Calculated properties

CrSbS3 (chromium antimony trisulfide) (#62), (001) slab, 6.3 Å thin film | HSE12 | total magnetic moment per atom 0.60 μB/atom
Co3CuNi (#8) | PBEsol | total magnetic moment per atom 1.10 μB/atom
Pt5PdNi6 (#71) | r2SCAN+rVV10 | total magnetic moment per atom 0.64 μB/atom
CoTiRhSe4 (Cm), (010) surface, 3.5 Å film | HSE06 | total magnetic moment per atom 0.29 μB/atom
Fe5CoAl6 (#65) | r2SCAN+rVV10 | total magnetic moment per atom 0.46 μB/atom
Fe3Al4 (#139) | HSE06 | total magnetic moment per atom 0.93 μB/atom
FeSnPb2O6 (#146) | HSE03 (remark: doubtful: the run may have ended in a false, metastable or unconverged electronic or spin state) | total magnetic moment per atom 0.20 μB/atom
Mn4AuC2As (P-6m2), (11-20) surface, 5.9 Å film | r2SCAN | total magnetic moment per atom 1.54 μB/atom
Co3PdNi2 (P3m1), (11-20) surface, 5.1 Å film | r2SCAN+rVV10 | total magnetic moment per atom 1.31 μB/atom
(110)-oriented Ru4FeGa5 surface (#123), 8.4 Å thin film | HSEsol | total magnetic moment per atom 0.39 μB/atom
Ni4Al (#74) | r2SCAN | total magnetic moment per atom 0.26 μB/atom
VTe2 (vanadium(IV) telluride) (#160), sheet, 1-layer | rev-vdW-DF2 | total magnetic moment per atom 0.33 μB/atom
Ti2Co3Ga (P-3m1), (10-10) surface, 3.5 Å film | r2SCAN (remark: doubtful) | total magnetic moment per atom 0.28 μB/atom
(110)-oriented full-Heusler MnRu2Sn surface, 6.5 Å thin film | PBEsol (remark: not the ground state) | total magnetic moment per atom 0.76 μB/atom
Fe5Co3PtNi (#99) | HSEsol | total magnetic moment per atom 2.29 μB/atom
Rh3Ni (#69) | LDA | total magnetic moment per atom 0.00 μB/atom
(10-10)-oriented Fe2PtNi surface (#166), 4.5 Å thin film | PBEsol | total magnetic moment per atom 1.72 μB/atom
(110)-oriented Cr3Pd7 surface (#12), 14.9 Å thin film | vdW-DF2 (remark: not the ground state) | total magnetic moment per atom 0.99 μB/atom
(11-20)-oriented BaVF6 surface (#166), 7.4 Å thin film | r2SCAN | total magnetic moment per atom 0.12 μB/atom
Mn3Cr2Fe3Co3Si5 (R3m) | PBEsol (remark: doubtful) | total magnetic moment per atom 0.50 μB/atom
(001)-oriented Cu4MnSe4 surface (#121), 11.1 Å thin film | PBEsol | total magnetic moment per atom 0.33 μB/atom
FeCoSb4 (#10) | HSEsol | total magnetic moment per atom 0.24 μB/atom
Pt4Ni5 (C2/m), (110) surface, 13.3 Å film | r2SCAN | total magnetic moment per atom 0.70 μB/atom
(010)-oriented NbFeGe surface (#62), 7.6 Å thin film | PBEsol | total magnetic moment per atom 0.42 μB/atom